Simulation summary

When aqueous [Ag(C2O4)(OH)]²⁻ (linear, singlet, ligand bound by 1 carboxyl O; ligand, in any protonation state: oxalate) is calculated with ωB97M-V/SMD//B3LYP-D4 with no outer waters, the Wiberg bond order between silver and the coordinated carboxyl oxygen is 0.23 and the Ag–hydroxido Wiberg BO is 0.31.